Calculated properties

formula  space group  functional  Na$_2$CuAs–K$_2$CuAs mixing energy (Cmcm endmembers as reference) [meV/atom]
KNaCuAs  Ama2  B1WC  30.79